A Nb dopant on a Zr site in monoclinic zirconia (charge 0, spin 1/2, about C1 symmetry, nucleus: O with 1 Nb at 2.05 Å and 2 Zr at 2.05 to 2.17 Å, 2.05 Å from the atom with the most spin) was studied in r2SCAN on HSE06 geometries (remark: in a test radical the isotropic part was over 25% off the all-electron value), where its isotropic hyperfine parameter a for ¹⁷O equals -0.22 MHz and its anisotropic part b of the ¹⁷O hyperfine interaction (A∥ = a_iso + 2b) equals -3.19 MHz.

A complex of a W dopant on a Hf site and a La dopant on a Hf site in monoclinic hafnium oxide (most stable geometry for each charge state) was studied in HSE06 (remark: the supercell may bias an open shell's anisotropy; not checked against measurements), where its formation energy sensitivity to equibiaxial tensile strain in the (001) plane for the defect with charge 0, ∂E_form/∂ε equals -163 meV/% and its dE_f/dε (uniaxial stress ∥ [100], tensile ε > 0, q = 0) equals -62 meV/%.

perovskite-phase SrHfO₃ with 1 indium substituted for hafnium and 1 hydrogen interstitial for every 8 formula units (lowest-energy configuration found, zero stress, space group P1, pseudocubic axes with a ≤ b ≤ c) was studied in r2SCAN+rVV10 (remark: not checked against measurements; includes local shifts around the defects), where its average Hf polar off-centering along a equals 0.008 Å, its polar displacement parallel to b averaged over hafnium sites equals 0.003 Å, its mean polar displacement Δ_Hf along c equals 0.018 Å and its ionic polarization P_ion (nominal charges) equals 1.9 μC cm⁻².

A Zn atom (bonded to 5 O at 1.95 to 2.09 Å) in amorphous phase of In-Ga-Zn-O with 2:1:2 cation stoichiometry (defect-free, melt-quenched sample 5) was studied in HSE06 on r2SCAN geometries (remark: such values missed their lab check; a learned potential made the glass), where its nuclear quadrupole coupling constant C_Q of ⁶⁷Zn equals -6.3 MHz.

Within r²SCAN, a complex of a Si dopant on an In site and a Ga dopant on an In site in bixbyite indium oxide (charge +1, C1 symmetry, local vibrational mode: the 2nd highest of 4 found about its light atoms, mainly a stretch of O-Si) (remark: its lab check passed, but had no case like this) is found to have a ²⁸Si→³⁰Si isotope shift of the harmonic frequency for the defect's Si atom of -7.6 cm⁻¹.

Within r²SCAN, HfSi2 in Cmcm (C49 structure, axes c < a < b, in shear on (010) along [001], other stresses relaxed) is found to have a true shear stress at a shear strain of 1.4% of 1.58 GPa, a true shear stress at a shear strain of 3.5% of 3.94 GPa, a true shear stress at a shear strain of 7% of 7.82 GPa, a true shear stress at a shear strain of 10.5% of 11.4 GPa, a true shear stress at a shear strain of 14% of 14.3 GPa and a true shear stress at a shear strain of 17.5% of 15.5 GPa.

P42/nmc tetragonal HfO₂:N (3.12% of anion sites) with charge-compensating V_O (1.56% of O sites) (epitaxially constrained to the polar phase's 0% biaxially strained (001) plane, in its own most stable orientation, Hf₃₂O₆₁N₂ cell) was studied in r2SCAN+rVV10 (remark: the tetragonal cell is distorted, and is tetragonal only on average), where its effective coordination number around Hf equals 6.4, its mean bond length at Hf sites equals 2.127 Å, its effective coordination number around O equals 3.3, its mean bond length at O sites equals 2.127 Å, its effective coordination number around N equals 3.8 and its mean bond length at N sites equals 2.150 Å.

Within HSE06, a complex of a Mg dopant on a Ga site and a Fe dopant on a Ga site in beta-gallium oxide in C2/m (charge 0, spin 2, on the Ga site with 6 O at a mean 2.00 Å and the Ga site with 6 O at a mean 2.00 Å, about C1 symmetry, nucleus: O with 1 Fe at 1.79 Å, 1 Ga at 1.88 Å and 1 Mg at 2.13 Å, 1.79 Å from the atom with the most spin) is found to have an isotropic hyperfine parameter a for ¹⁷O of -7.83 MHz, an anisotropic part b of the ¹⁷O hyperfine interaction (A∥ = a_iso + 2b) of 6.15 MHz, an e²qQ/h for ¹⁷O of -6.80 MHz, an asymmetry parameter η of 0.44, a local spin population from Voronoi analysis of 0.053 electrons and a s-orbital spin population in the atom's PAW sphere of 0.003 electrons.

the cleavage of SiH₃Cl* into SiH₃* and Cl* on the (111) face of Ni/Si-terminated NiSi predosed with 1.9 Me-amd per square nanometre (1.54 nm² cell, Me-amd: N,N'-dimethylacetamidinate) was studied in r2SCAN+rVV10//rev-vdW-DF2 (remark: the same calculation in rev-vdW-DF2 missed its lab check on clean surfaces' barriers; the saddle has no imaginary mode on a rigid slab; the layer rearranges into a higher form than its reference, and a lower one may exist; the search may have missed a lower arrangement of the layer; a lower path, on which other bonds change too, may exist; the barrier may be too low, as DFT didn't follow the whole path; getting through the layer probably has a higher barrier), where its apparent activation energy relative to the gas-phase reactant equals -0.05 eV.

Within PBE0-D3(BJ)/SMD//B3LYP-D4, the aqueous cleavage of the Si-N bond of SiF3-N(SiH3)2 (a cluster model of silicon nitride) by F⁻ (6 further explicit waters, etchant at 1 mol/L, associative path) (remark: this method missed its lab check; no saddle was found, so a constrained structure stands in for it) is found to have a free energy of the Si–F bond-forming transition state TS1 relative to the isolated reactants at 25 °C of 25.5 kJ mol⁻¹.

Within r²SCAN, a complex of the O interstitial and a B dopant on a Si site in zinc blende Si₀.₅Ge₀.₅ (an ordered alloy, charge -1, C1 but nearly Cs symmetry, local vibrational mode: the 5th highest of 6, mainly a stretch of Ge-O) (remark: the structure may be metastable in r2SCAN) is found to have a mode KE fraction on one Si (1.60 Å from defect O) of 0.49, a fraction of the mode's kinetic energy localized on the defect's O atom of 0.26, a mode KE fraction on one Ge (1.81 Å from defect O) of 0.18 and a displacement angle θ relative to ⟨110⟩ (defect O) of 13 degrees.

Within r2SCAN+rVV10//rev-vdW-DF2, the reaction CH3OH* → CH3* + OH* on Ir(111) precovered with 1.9 hfac per nm² (1.61 nm² cell, hfac: hexafluoroacetylacetonate) (remark: the same calculation in rev-vdW-DF2 missed its lab check on clean surfaces' barriers; the clean surface's cell may differ in width) is found to have a ΔE_a,app (covered − clean), with gas-phase reference states of -0.37 eV.

Within r2SCAN+rVV10, the reaction Al-O + H2 → Al-H + H-O of one molecule with one Al-O bond in a-LaAlO₃ (initial state, molecule next to a typical 1.81 Å bond, attacked Al [5 O], leaving O [2 Al, 1 La, 114° and 125° to the bond]) (remark: a learned potential made the glass; other bonds change too) is found to have a distance between the attacked Al and the leaving O of 1.81 Å, a d(Al–H) between the attacked atom and the attacking atom from the molecule of 2.23 Å, an attacking hydrogen–transferred hydrogen separation of 0.76 Å and a distance between the leaving O and the transferred H of 3.06 Å.

Within r2SCAN+rVV10, one H2 molecule in a-Na₂Si₂O₅ (most favorable site in one cell, center to nearest glass atom 2.47 Å before insertion, shortest contact after insertion 2.36 Å for H–O, no thermal motion) (remark: a learned potential made the glass; bonds of the glass change) is found to have a highest harmonic eigenfrequency of the guest with the glass immobilised of 4250 cm⁻¹, a guest harm. vib. freq. (2nd highest, glass fixed) of 630 cm⁻¹, a 3rd highest harmonic vibrational wavenumber of the guest in the rigid glass of 590 cm⁻¹, a 4th highest harmonic normal-mode frequency of the gas species with the glass network fixed of 350 cm⁻¹, a 5th highest harmonic normal-mode frequency of the gas species with the glass network fixed of 250 cm⁻¹ and a 6th highest harmonic normal-mode frequency of the gas species with the glass network fixed of 180 cm⁻¹.

Within DD-r2SCAN, a complex of a N vacancy and a Hf dopant on a Si site in beta-silicon nitride (N sublattice position coordinated by 3 Si atoms, mean separation 1.73 Å, total spin magnetization 1 μB (charge state +2), 0 μB (charge state +1)) (remark: one charge is never the lowest (negative U); one vibration describes it poorly; such values missed their lab check) is found to have a 1D effective phonon energy ħΩ, charge +2, +2/+1 CCD of 24 meV, an electron–phonon coupling strength (Huang–Rhys factor) in charge state +1, from the geometry of charge state +2 of 45, a 1D effective phonon energy ħΩ, charge +1, +2/+1 CCD of 35 meV and a FWHM at 0 K of the luminescence from electron capture by a centre of charge +2 of 0.49 eV.

Within ωB97M-V/SMD//B3LYP-D4 with 12 explicit outer waters and a learned potential's vibrations, the aqueous conversion of [Y(C2H4NO2)(OH)(H2O)5]⁺ (square antiprismatic, singlet, ligand bound by 1 amine N and 1 carboxyl O) to [Y(C2H4NO2)(OH)(H2O)4]⁺ (pentagonal bipyramidal, singlet, ligand bound by 1 amine N and 1 carboxyl O) (balanced by liquid water; ligand, in any protonation state: glycinate) (remark: not checked against measurements; unsure by about 10 kJ/mol) is found to have a standard Gibbs free energy change at 25 °C of 12.0 kJ mol⁻¹.

the second transition state in the aqueous cleavage of the Si-Si bond of SiF3-SiH2F (a cluster model of silicon) by HF2⁻ (3 further explicit waters, etchant at 1 mol/L, associative path; at this point: Si-F forms, Si-O breaks and 3 H transfers) was studied in B3LYP-D4/C-PCM, where its r(Si–Si_leaving) equals 2.311 Å and its imaginary frequency (absolute value) equals 132 cm⁻¹.

the reactant complex of the gas-phase abstraction Al(CH3CH(CH3)O)(CH3)2 + Br → Al(CH3CH(CH3)O)(CH2)(CH3) + HBr (spin multiplicity 2) was studied in ωB97X-D3(BJ), where its C–H distance (bond broken in the reaction) equals 1.09 Å, its Mayer bond order of the reaction's scissile C–H bond equals 0.94, its d(Br–H) for the bond formed by the reaction equals 3.42 Å and its Br–H Mayer BO (bond made in the reaction) equals 0.00.

The reaction O-H* + O-Nb(OEt)4* → (O)2Nb(OEt)3* + EtOH (later ligand exchange; following O-H* + Nb(OEt)5 → O-Nb(OEt)4* + EtOH; the grafted Nb is bonded to one O and one OH of the surface) on amorphous SiO₂ surface with 4.1 OH groups per square nanometer (cell area 1.45 nm²) was studied in RPBE//r2SCAN+rVV10 (remark: r2SCAN+rVV10 missed its lab check on barriers; one patch of a glass that a learned potential made), where its activation energy equals 0.37 eV, its reverse barrier from the adsorbed products equals 0.79 eV and its overall energy barrier including desorption (largest rise from any state to a subsequent one) equals 0.37 eV.

A complex of the F self-interstitial and an O dopant on a F site in fluorite calcium fluoride (charge 0, C3v symmetry, local vibrational mode: the only one found about its light atoms, mainly a stretch of F-O) was studied in r²SCAN (remark: the ground state's spin is unsure; the defect has a further local mode, which wasn't calculated), where its fraction of the mode's kinetic energy localized on the defect's O atom equals 0.55, its fraction of the mode's kinetic energy localized on the defect's F atom equals 0.45 and its displacement angle θ relative to ⟨111⟩ (defect O) equals 0 degrees.

Within rev-vdW-DF2, O atom adsorbed on Mo(321) at an O precoverage of 18.9 nm⁻² (supercell area of 1.11 nm²) (remark: the surface itself rearranges; the layer rearranges into a higher form than its reference, and a lower one may exist; an adsorbed state may be short-lived; the layer has a lower arrangement that the search missed; may include a further rebuilding of the surface) is found to have a net QTAIM charge on the adsorbate of -0.99 e, an adsorbate-induced work function change of 0.14 eV and a highest adsorbate normal-mode frequency (harmonic approximation) of 532 cm⁻¹.

zinc blende ZnO with Li on 16.7% of the cation sites and Sc on 16.7% of the cation sites (stress-free, one quasi-random Zn32Li8Sc8O48 cell) was studied in r²SCAN (remark: not checked against measurements), where its ΔE relative to wurtzite equals 21.4 meV per formula unit.

Within r2SCAN+rVV10, the reaction P=O + HCl → P(Cl)-OH of one molecule with one P=O bond in B/P co-doped amorphous silica (3 B and 2 P per 14 Si, Si₂₈B₆P₄O₇₅ supercell) (at one 1.45 Å bond picked as typical, with the attacked P bonded to O at 1.45, O at 1.56, O at 1.56 and O at 1.58 Å, and the double bond's O to 1 P, in the product) (remark: the glass is a bond-switching model) is found to have an attacked-P to double-bond-O distance of 1.58 Å, a P–Cl distance (attacked atom to the molecule's Cl) of 2.19 Å, an internuclear distance r from the transferred H to the Cl of the attacking molecule of 3.51 Å and a distance from the double bond's O to the transferred H of 0.97 Å.

Within r2SCAN+rVV10, the reaction Si-H* + CoCp2 → Si-C5H5* + CoH(C5H5) (ligand's swap with surface hydrogen) on H-saturated Si(100)-(2×1) dimer surface, one H per dimer atom (1.18 nm² supercell) is found to have a Si–C distance for the bond formed in the reaction, in the product of 1.94 Å.

A Zn atom (neighbours O at 1.92, 1.96, 2.06, 2.23 and 2.23 Å; nearest metal Ga at 2.92 Å) in amorphous phase of In-Ga-Zn-O with 3:1:1 cation stoichiometry (defect-free, melt-quenched sample 7) was studied in LAK ΔSCF on r2SCAN geometries (remark: not checked against measurements; a learned potential made the glass), where its Zn 2p chemical shift in binding energy, referenced to the average of all Zn sites in the defect-free film equals 0.30 eV.

a single W adatom on the Ta_0.75Zr_0.25 top layer of Ta(110) was studied in RPBE (remark: the same calculation in r2SCAN+rVV10 missed its lab check on metal adatoms; the added element's arrangement is assumed), where its E_b of the adatom relative to the free atom (negative = bound) equals -6.178 eV.

the elementary step CNH* → NH* + C* on the Al/Cu-terminated (101) surface of θ-CuAl₂ was studied in optB88-vdW//rev-vdW-DF2 (remark: the same calculation in rev-vdW-DF2 missed its lab check), where its activation energy from the adsorbed reactant equals 0.91 eV.

Within ωB97X-D3(BJ), gaseous MoCl5(py) (name: pentachloro(pyridine)molybdenum) is found to have a Hirshfeld atomic charge of Mo of 0.65 e, a Hirshfeld q_min(Cl) of -0.22 e, a most positive Hirshfeld charge on a single Cl atom of -0.14 e, a net Hirshfeld charge of the pyridine ligand of 0.22 e, a Hirshfeld spin on Mo of 0.79 and a lowest spin population on an individual chlorine atom from Hirshfeld analysis of -0.01.

A Mg dopant on a Mo site in molybdenum disilicide (MoSi₂) in I4/mmm was studied in r²SCAN, where its QTAIM atomic charge q(Mg) equals 1.63 e, its magnetic moment on the Mg atom equals 0 Bohr magnetons, its d_min(Mg-Si) equals 2.68 Å and its d_min(Mg-Mo) equals 3.18 Å.

Within RPBE//rev-vdW-DF2, Al(CH3)2Cl adsorbed on Al/Rh-terminated RhAl(110) precovered with 7.9 CH3 per nm² (1.01 nm² cell) (remark: the same calculation in rev-vdW-DF2 missed its lab check on clean surfaces; it binds differently on the clean surface) is found to have a change in adsorption energy relative to the clean surface (positive = weaker binding) of 0.71 eV.

Within r2SCAN on r2SCAN+rVV10 geometries, γ-InSe (R3m) with Cl on 2% of the Se sites (3.4×10²⁰ cm⁻³) (bulk layered crystal, periodic array of neutral dopants, site beside 3 In (in its layer's upper half, along z), at the undoped r2SCAN+rVV10 lattice, no spin-orbit coupling) (remark: the same calculation in HSE06 missed its lab check; the sampled k-points may miss some valleys) is found to have an optical effective mass of electrons m*_opt of 0.333 m_0 and a plasma energy E_p without background dielectric screening of 1.19 eV.

oxygen vacancy (V_O) in amorphous indium gallium oxide with In:Ga = 1:5 (N = 180 atoms, sample 7) was studied in HISS (remark: a learned potential made the glass; not checked against measurements), where its depth of the thermodynamic transition level ε(+2/0) below the CBM, using the most stable site for each charge equals 0.26 eV.